Simulation summary

Zr3S2Se4 in C2/m / r2SCAN+D3(BJ) / average volume per atom: 24.8 Å3/atom
WTe2 in Pnma / rVV10 / average volume per atom: 27.1 Å3/atom
Mg4ZnNi3O8 in P-6m2 / SevenNet-0 (machine-learned potential) / average volume per atom: 11.5 Å3/atom
InBi2Se4 in Pbam / DFT-PBEsol / average volume per atom: 26.5 Å3/atom